Calculated properties

| compound | symmetry | functional | remark | bulk over shear modulus | longitudinal sound speed [km/s] | transverse sound speed [km/s] | mean sound speed [km/s] | Debye temperature [K] | minimum lattice thermal conductivity [W/(m K)] | experiment |
|---|---|---|---|---|---|---|---|---|---|---|
| kyawthuite (bismuth antimonate) | - | r²SCAN | - | 1.92 | 5.07 | 2.81 | 3.13 | 392 | 1.1 | - |
| Ti-Rh-Ir compound Ti<sub>4</sub>RhIr | No. 12 | r²SCAN | metallic, and in good metals electrons carry most of the heat | 1.86 | 5.97 | 3.34 | 3.72 | 447 | 1.1 | - |
| Ti-Al compound Ti<sub>6</sub>Al<sub>7</sub> | No. 166 | r²SCAN | metallic, and in good metals electrons carry most of the heat | 1.19 | 8.04 | 5.06 | 5.57 | 658 | 1.6 | - |
| AgGeSbO5 | C2/c | r²SCAN | - | 2.71 | 5.29 | 2.63 | 2.95 | 376 | 1.1 | - |
| Ti<sub>2</sub>Mn<sub>2</sub>IrPtAl<sub>2</sub> | No. 115 | r²SCAN | metallic, and in good metals electrons carry most of the heat | 1.90 | 5.64 | 3.14 | 3.50 | 431 | 1.1 | - |
| La-Y compound La<sub>3</sub>Y<sub>2</sub> | No. 166 | r²SCAN | metallic, and in good metals electrons carry most of the heat | 1.36 | 3.20 | 1.95 | 2.15 | 194 | 0.36 | La0.60Y0.40 (alloy, dhcp, P63/mmc): Debye temperature 175 K |
| Ca-Cu-Zn-Al compound Ca<sub>2</sub>Cu<sub>3</sub>Zn<sub>4</sub>Al | No. 115 | r²SCAN | metallic, and in good metals electrons carry most of the heat | 4.29 | 4.07 | 1.72 | 1.94 | 222 | 0.61 | - |
| CuSc<sub>6</sub>Se<sub>3</sub>S<sub>2</sub> | No. 12 | r²SCAN | metallic, and in good metals electrons carry most of the heat | 1.55 | 5.90 | 3.47 | 3.85 | 427 | 0.99 | - |
| Hf-Fe-In compound HfFeIn<sub>5</sub> | No. 123 | r²SCAN | metallic, and in good metals electrons carry most of the heat | 2.41 | 3.71 | 1.92 | 2.15 | 231 | 0.55 | - |
| Ir3GeB | P21/m | r²SCAN | metallic, and in good metals electrons carry most of the heat | 3.04 | 4.84 | 2.32 | 2.60 | 329 | 0.95 | - |
| MnRhAs<sub>2</sub> (manganese rhodium arsenide) | No. 26 | r²SCAN | metallic, and in good metals electrons carry most of the heat | 1.64 | 4.57 | 2.65 | 2.94 | 348 | 0.87 | - |
| Ba-Ag-In compound Ba<sub>4</sub>Ag<sub>2</sub>In | No. 166 | r²SCAN | metallic, and in good metals electrons carry most of the heat | 1.72 | 2.54 | 1.45 | 1.62 | 140 | 0.26 | - |